Calculated properties

amorphous Si$_3$N$_4$ film surface with NH$_2$ and NH site densities of 4.3 and 4.3 nm⁻², respectively, tricarbonyl(trimethylenemethane)ruthenium adsorbed on a full inhibitor layer of butanoic acid (bound by nPrCOOH + NH2* → C4H7O2* + NH3; 4.3 per nm²), less one molecule per cell,, 1.16 nm² cell, gas at 10 Pa by transition-state theory on HSE06-D3(BJ)//r2SCAN+rVV10 (remark: not checked against measurements; one patch of a glass that a learned potential made; the slab has a lower form; with estimated vibrations) -> base-10 logarithm of the equilibrium fractional coverage of the intact adsorbate at 250 °C, without reactions -8.6
amorphous InGaZnO4 of low density (5.53 g/cm³), interstitial H (charge 0; as H on metal; nearest metals Zn at 1.8 Å, Zn at 1.8 Å, Zn at 3.4 Å, Zn at 3.4 Å and Ga at 3.5 Å) by HSE06 on r2SCAN geometries (remark: not checked against measurements; a learned potential made the glass; this form is never the stable one in HSE06) -> overall ESR hyperfine broadening from In, Ga and H nuclei (standard deviation σ) 18.3 mT, standard deviation of the complete electron paramagnetic resonance line shape from hyperfine coupling to all indium, gallium and hydrogen nuclei but the single largest contributor 3.6 mT, spin delocalization (participation ratio, fraction of the ~170-atom cell) 0.034
amorphous phase of In-Ga-Zn-O with 1:1:2 cation stoichiometry, Zn atom (bonded to 5 O; 2.50 Å from the defect) at interstitial H (charge -1; as a hydroxyl; nearest metals Zn at 2.4 Å, Zn at 2.5 Å, In at 2.7 Å, Zn at 2.8 Å and Zn at 3.3 Å) by DFT-r2SCAN (remark: such values missed their lab check; a learned potential made the glass; metals trap two of the electrons, and in HSE06 such forms are almost never as stable as charge +1; includes a lasting rearrangement of the glass) -> nuclear quadrupole coupling constant C_Q of ⁶⁷Zn -32.2 MHz, asymmetry parameter of the nuclear quadrupole interaction 0.30
bare Cu(111) vs. a-SiO$_2$ (4.1 OH/nm²), initial uptake of (cyclopentadienyl)tris(dimethylamido)hafnium after the inhibitor bis(dimethylamino)dimethylsilane (100 Pa; a full layer wherever it stays), precursor at 10 Pa by transition-state theory on rev-vdW-DF2//r2SCAN+rVV10 (no better than guessing on published processes) (remark: this method missed its lab check on sticking probabilities; first steps on ideal surfaces, not a film's selectivity; one patch of a glass that a learned potential made; the slab has a lower form; this approach missed its lab check on selectivity; uptake on Cu(111) may be too high; uptake on SiO2 is rough) -> base-10 logarithm of the uptake rate on Cu(111) relative to SiO$_2$ at 150 °C 10.4, base-10 logarithm of the uptake rate on Cu(111) relative to SiO$_2$ at 250 °C 9.0
Ge dangling bond (backed by three Ge) with added OH near the interface of Al2O3 on Ge(001), 0.5 Å into the Ge from interface 2, the lower (001) face of Ge against Al2O3 by HISS (remark: one site in one model; the site was built around H, so may be tight; a lower structure may be missing; not checked against measurements) -> passivation reaction energy (negative if exothermic) exchanging atoms with O2 molecules and H2 molecules (Fermi level at mid-gap of Ge) -3.28 eV, ΔE$_{rxn}$ for passivation (H$_2$O in, 1/2 H$_2$ out, E$_F$ at Ge midgap, neg. = exothermic) -0.52 eV
V_O defect in amorphous In-Zn oxide, In/Zn = 2/1, 168-atom sample no. 8 by DD-PBE0 + transition-state theory with r2SCAN prefactors (remark: a learned potential made the glass; not checked against measurements; the highest saddle's energy is only estimated; corrected for the glass's own relaxation) -> diffusion activation energy of the defect (charge state +2, 100–400 °C) 1.67 eV, log10 D$_0$ (cm²/s), q = +2, 100–400 °C 0.7
methylated a-SiO$_2$ (SiOCH model) with 2.8 Si-CH$_3$ and 1.4 OH per nm², reaction HCOOH → O2CH* + H* (by O-H scission, opening one of the surface's Si-O bonds), 1.45 nm² cell by optB88-vdW//r2SCAN+rVV10 (remark: not checked against measurements; one patch of a glass that a learned potential made; the slab may have a lower form) -> ΔE$_{rxn}$ (separated reactants → adsorbed products) 0.19 eV
gas-phase reaction Ge(OtBu)4 + H2O → Ge(OH)(OtBu)3 + tBuOH by PBE0-D3(BJ) (remark: not checked against measurements; the barrier from the reactants' complex may be much higher) -> one-step activation enthalpy at 298 K relative to the separated reactants 78.2 kJ/mol, ΔS$_{act}$ at 298 K, 1 bar (one step, reactants at infinite separation) -157 J/(mol K)
aqueous hydrolysis of the silicon–nitrogen bond by H2O in silicon nitride modeled as the Si(NH$_2$)$_2$(OH)-NHSiH$_3$ cluster, 3 further explicit waters, in pure water, associative path by ωB97M-V/C-PCM//B3LYP-D4 (remark: this method missed its lab check) -> G$_{rel}$ of the 4th intermediate (adduct, 25 °C, separated reactants as reference) 25.2 kJ/mol, Gibbs free energy of the fifth transition state (Si–N bond cleavage) relative to the separated reactants at 25 °C 33.2 kJ/mol, ΔG(separated reactants → product complex) at 25 °C -23.7 kJ/mol
non-crystalline In-Zn oxide of metal composition In:Zn = 1:5, In atom (bonded to 5 O at 2.03 to 2.27 Å), defect-free, quenched sample 1 by LAK on r2SCAN geometries (remark: such values missed their lab check, which had only other elements; a learned potential made the glass) -> ¹¹⁵In nuclear quadrupole coupling constant (C_Q) -318 MHz
gaseous InBr3(OMe2), name: tribromo(dimethyl ether)indium by ωB97M-V//ωB97X-D3(BJ) -> proportion of In 5s character in the extra electron's orbital at the fragmented anion geometry 37 %, proportion of Br 4p character in the extra electron's orbital at the fragmented anion geometry 37 %, proportion of In 5p character in the extra electron's orbital at the fragmented anion geometry 19 %, contribution from outside the free atoms' occupied shells to the added electron's orbital in the fragmented anion 6 %, RMS radius of the excess-electron orbital in the fragmented anion 2.3 Å
wurtzite-type CoO(0001) surface with a bridging OH coverage of 5.7 nm⁻² (model of the native oxide of Co), reaction O-H* + Ru(dmbd)(CO)3 → O-Ru(CO)3(dmbd·H)* (Ru(dmbd)(CO)3 = tricarbonyl(2,3-dimethylbutadiene)ruthenium), 1.40 nm² cell by optB88-vdW//r2SCAN+rVV10 (remark: r2SCAN+rVV10 missed its lab check on barriers; a lower path may exist; this method nearly closes the oxide's gap) -> E$_a$ from the adsorbed state 1.57 eV, apparent barrier (transition state vs. separated reactants) 0.81 eV
pre-reaction complex of the gas-phase protolysis NbBr$_5$ + HCOOH → Nb(HCOO)Br$_4$ + HBr, singlet by ωB97X-D3(BJ) -> distance between the H and Br atoms that become bonded in the reaction 2.25 Å, Mayer bond order (MBO) of the H–Br bond created during the reaction 0.12
gaseous ScI2(OH)⁺, doublet, rearranged, cation of: hydroxodiiodoscandium by ωB97X-D3(BJ) -> net atomic charge of scandium in the Hirshfeld scheme 0.84 e, Hirshfeld (stockholder) charge of each I atom 0.14 e, Hirshfeld spin on Sc 0.01, integrated spin density on each I atom (Hirshfeld partitioning) 0.49
Ni$_3$Si (Pm$\bar{3}$m), off-center Cl on the Ni site by PBEsol + defect scattering theory (remark: not checked against measurements) -> Δρ$_0$/c in the dilute limit 154 μΩ cm per at.%
amorphous In-Ga-Zn oxide (In:Ga:Zn = 1:1:4), O atom (neighbours Ga at 1.83 Å (which has 4 O), Zn at 1.92 Å (4 O), In at 2.28 Å (6 O)), defect-free, quenched sample 2, rearranged to a lower form, 1 eV broadening, energy scale calibrated to ZnO's measured peak by LAK with a full core hole on r2SCAN geometries (remark: not checked against measurements; a learned potential made the glass) -> maximum cross-section σ$_{max}$ of the 1st of 3 O K-edge absorption peaks 1.03 Mb, O K-edge absorption cross section at the 2nd of 3 peaks 0.84 Mb, oxygen K-edge X-ray absorption cross section at peak 3 of 3 0.40 Mb
ion-pair production in the gas phase (e + SiH$_2$Br → SiH$_2$⁺ + Br⁻ + e) by PBE0-D3(BJ)//ωB97X-D3(BJ) (remark: not checked against measurements) -> thermodynamic threshold (T = 0 K) 8.90 eV
Mo (Im$\bar{3}$m), suspended (111)-oriented film, 1.82 nm in thickness,, 20 atomic layers by PBEsol on rescaled r2SCAN geometries (remark: not checked against measurements) -> formation energy per atom relative to the parent bulk crystal at 0 K 0.354 eV/atom, energy relative to bulk, normalised to the nominal surface area (T = 0 K) 3.35 J/m²
conversion of H$_3$PO$_4$ and GeCl$_3$(OGeH$_3$) to P(O)(OH)$_2$(OGeCl$_3$) and GeH$_3$(OH) in an aqueous medium, undissociated molecules at 1 mol/L in pure water, no explicit solvent by r2SCAN-D4/SMD//B3LYP-D4 (remark: checked against only a few measurements) -> ΔG$_{rxn}$ at 25 °C 24.6 kJ/mol
CuAu-I ordered In$_{0.5}$Ga$_{0.5}$As (P$\bar{4}$m2), vacancy-H pair (V$_{As}$–H$_{i}$), an ordered alloy, in its lowest form at each charge by DD-r2SCAN (remark: not checked against measurements) -> lowest diagonal component of the elastic dipole tensor in its principal axes, for charge state +2 and a Fermi level at the valence band edge (positive if it swells the crystal) -2.0 eV, intermediate principal double-force moment of the defect (elastic dipole, positive = expansive), charge +2, Fermi level at the top of the valence band 1.0 eV, largest elastic dipole eigenvalue at charge +2, Fermi energy at the valence-band maximum (positive if the lattice expands) 10.9 eV
the gas-phase reaction W(CO)5(PMe3) → W(CO)5 + PMe3 by a collision-limit estimate on r2SCAN-D4//PBE0-D3(BJ) (remark: not checked against measurements) -> upper bound on log10(k∞/s⁻¹) at 200 °C -5.9, upper bound on log10(k∞/s⁻¹) at 300 °C -1.6, upper bound on log10(k∞/s⁻¹) at 400 °C 1.3
bare monoclinic HfO2(-111), ligand transfer O* + Hhfac → O-H* + hfac*, which hands hfac to a top Hf atom (originally bonded to 6 O), 1.31 nm² cell by RPBE//r2SCAN+rVV10 (remark: not checked against measurements) -> binding energy of the reactant on the surface before reaction (negative if bound) 0.66 eV, reaction energy referenced to the separated reactants -0.36 eV, reaction energy (from the separated reactants to the product, in the surface's lowest form found) -0.86 eV
wurtzite ZnO, C substitutional on O (C$_{O}$), charge +1, spin 3/2, about C3v symmetry, nucleus: O with 4 Zn at 1.93 to 2.00 Å, 3.22 Å from the atom with the most spin, mean of 9 alike by PBEsol on HSE06 geometries (remark: this charge is never the stable one) -> isotropic hyperfine parameter a for ¹⁷O -2.92 MHz, ¹⁷O axial hyperfine parameter b with A∥ = a + 2b -2.99 MHz, nuclear quadrupole coupling constant of ¹⁷O -0.61 MHz, spin density integrated over the atom's Voronoi cell 0.051 electrons
the gas-phase reaction GeMe4 + H2O → GeMe3(OH) + CH4 by CCSD(T)//PBE0-D3(BJ) (remark: not checked against measurements; the barrier from the reactants' complex may be much higher) -> one-step activation enthalpy at 298 K relative to the separated reactants 215.8 kJ/mol
TiSi (Pnma), Ti monovacancy (V$_{Ti}$) by PBEsol + dilute-defect thermodynamics (remark: the same calculation in r2SCAN missed its lab check on diffusion in compounds) -> effective formation energy at 300 °C in the stoichiometric crystal 2.38 eV, effective formation energy at 300 °C with 0.2 at.% excess Si 0.70 eV, effective formation energy at 300 °C with 0.2 at.% excess Ti 4.05 eV
Al (Fm$\bar{3}$m), free-standing [111] NW (diameter 2.1 nm), 151 atoms per repeat, 300 K, current along the wire by DFT-r2SCAN (remark: not checked against measurements; the k-mesh may miscount a channel) -> ballistic conductance G$_b$ with E$_F$ shifted by -0.2 eV 27.3 G₀, ballistic conductance G$_b$ with E$_F$ shifted by -0.1 eV 30.1 G₀, ballistic conductance G$_b$ with E$_F$ shifted by +0.1 eV 30.9 G₀, ballistic conductance G$_b$ with E$_F$ shifted by +0.2 eV 29.6 G₀
Pd$_5$Al (Pnma) by r2SCAN+rVV10//rev-vdW-DF2 (remark: counts from a falsely ferromagnetic state of an element) -> E$_{form}$ -0.46 eV/atom
freestanding MoS$_2$ monolayer with adsorbed TaCl$_5$, coverage 0.72 per nm², intact by r2SCAN+rVV10 -> smallest interatomic distance between non-bonded adsorbate Ta and surface S atoms 3.74 Å, largest adsorption-induced change in Ta-Cl bond length 0.037 Å
isolated neutral Li–Mo diatomic system, lowest electronic state found, positive if the Mo end is positive by scalar-relativistic r2SCAN -> μ(R = 2.4 Å) -1.80 D
zinc blende Al0.67Sc0.33N with La on 8.33% of the cation sites, stress-free, one quasi-random Al28Sc16La4N48 cell by HSE06 on r2SCAN+rVV10 geometries (remark: this method missed its lab check) -> theoretical bandgap energy (counting any defect levels) 3.45 eV
atomic N overlayer on the Co-Si co-terminated (110) face of CoSi$_2$, 1.21 nm² cell by r2SCAN+rVV10//rev-vdW-DF2 (remark: not checked against measurements; may be too high, as it was run without spin) -> ΔE$_f$ per adsorbate at 0.8 nm^-2 vs. N$_2$(g), mean -0.51 eV
Si(111), with one H on each top Si atom, ordered monolayer of the alkene C20H40 (Si-H* + R-CH=CH2 → Si-CH2CH2R*, R = octadecyl), 3.91 molecules per nm², 2 per cell by BEEF-vdW on rev-vdW-DF2 geometries (remark: not checked against measurements) -> reaction energy per molecule relative to the uncoated surface and gas-phase molecules (negative = favorable) -2.05 eV